Q: What does r2SCAN give for YRu2Si2 (I4/mmm)?
A: The bulk modulus K is 160 GPa.

Task: estimate the PBEsol+U+V result for Li2NiMnO4 (P2) (element: Mn).
Answer: average Hubbard interaction ⟨U⟩ by the linear-response (LR) method 7.19 eV, linear-response inter-site V averaged over the ligands 1.08 eV and d-state share of the valence band edge calculated with PBEsol+U+V 8 %

Task: estimate the r2SCAN result for D03 Fe3Co (Fm-3m).
Answer: theoretical density 8.22 g/cm3, energy relative to competing phases 17 meV atom⁻¹, cohesion energy 4.79 eV/atom and N(E_F) 0.32 per eV per atom

Task: estimate the r2SCAN result for K2CrMnP2 (Pccm).
Answer: theoretical density 3.02 g/cm3, energy relative to competing phases 27 meV atom⁻¹, cohesion energy 3.09 eV/atom and N(E_F) 0.37 per eV per atom

Task: estimate the HSE06 result for ErBi (erbium bismuthide) (Fm-3m) (remark: 4f levels left out).
Answer: theoretical bandgap energy 0.0 eV

Q: What does PBE give for KCr2OF5 (P4/mmm)?
A: The volume per atom is 13 Å³ per atom.

Q: What does r2SCAN give for monoclinic silver carbonate?
A: The theoretical density is 6.10 g/cm3, the energy relative to competing phases is -84 meV atom⁻¹ and the cohesion energy is 4.50 eV/atom.
When it is measured, the density is 6077 kg/m³ (298 K).

Task: estimate the PBE result for Rh5Te (P4/nmm).
Answer: magnetization M 0.0 μB per atom

Q: What does r2SCAN+U give for Cs5Co2O7 (P21/c)?
A: The ΔE_f is -1.3 eV/atom.

Task: estimate the r2SCAN result for Co3IrS8 (R-3).
Answer: magnetization M 0.3 μB per atom

Q: What does PBE give for Sc3Pd2Pt4Ga3 (P-3m1) (no spin)?
A: The ΔE_f is -0.9 eV/atom.

Q: What does r2SCAN+U give for CsMnO2(OH) (Cmcm)?
A: The theoretical smallest direct band-gap energy E_g,dir is 1.81 eV.

Task: estimate the r2SCAN result for LiSn2N3 (Cmc21).
Answer: magnetization M 0.0 μB per atom

Q: What does r2SCAN give for LiLa2AuO6 (R-3)?
A: The G is 62 GPa and the Young's modulus (Y) is 158 GPa.

Q: What does r2SCAN+D4 give for BF3 (boron trifluoride) (P63/m)?
A: The theoretical density is 2.25 g/cm3 and the energy relative to competing phases is 9 meV atom⁻¹.
When BF3 (phase not stated) is measured, the density is 1.87 g/cm³ (143 K, solid, relative density).

Task: estimate the r2SCAN+rVV10 result for antifluorite Rb2Se (Fm-3m).
Answer: theoretical density 3.27 g/cm3, energy relative to competing phases -161 meV atom⁻¹ and cohesion energy 2.72 eV/atom
Experiment gives it a density of 3.22 g/cm³ (cubic, 298 K) and a cohesive energy of 2.78 eV per atom (heats of formation).